First-principles data

single Co adatom on monolayer h-BN under 1.5% of biaxial tension by r2SCAN+rVV10 → minimum adatom–B distance at the TS of the lowest-barrier hop 2.11 Å, saddle-point height over the outermost atom of the clean surface, lowest-energy hopping path 2.08 Å, QTAIM (Bader) charge at the saddle point of the lowest-barrier hop 0.11 e, abs(μ_spin) on the adatom (Hirshfeld, easiest-hop saddle) 2.82 μ_B